Calculations on benzoic acid adsorbed on W (110), bare (1.13 nm² cell) with r2SCAN+rVV10 yield a shortest distance from the molecule's O to the surface's W of 2.05 Å, a shortest distance from the molecule's C to the surface's W of 2.19 Å, an elongation of the molecule's most stretched O-C bond on adsorption of 10 % and a net Bader charge of the adsorbed molecule of -1.86 e.